Computed values

r2SCAN50 gives Ca2SnTe3 [P-3m1] a calculated energy gap of 3.56 eV.
hybrid DFT (HSE06) predicts that Mn4FeRu3Ni4Ga4 [P-43m] has a calculated energy gap of 0.00 eV.
PBE0 predicts that GeI3 [R-3] (at 2 GPa) has a calculated energy gap of 3.21 eV.
DD-r2SCANH gives Se2S [P2_1] (at 2 GPa) a calculated energy gap of 1.99 eV.